First-principles data

MgZn2Te3 (space group Imm2), temperature: 900, bands: hse06, doping: 20 by Boltzmann transport at a constant relaxation time (r²SCAN's bands fitted to HSE06's, with spin-orbit coupling) => p-type Seebeck coefficient S (CRTA, p = 10²⁰ cm⁻³, T = 900 K) 245 μV K⁻¹, inertial (conductivity) effective mass at 900 K with 10²⁰ holes/cm³ 0.67 m_0, p-type Fermi surface complexity factor N_v*K* at 10²⁰ cm⁻³ and 900 K 1.8, power factor S²σ at optimal hole doping at 900 K for a relaxation time of 10 fs 33.5 μW/(cm K²), best-axis power factor S²σ at optimal hole doping at 900 K for a relaxation time of 10 fs 35.6 μW/(cm K²), best-to-worst-axis S²σ ratio at 900 K, at the hole concentration that maximizes the best-axis S²σ 1.1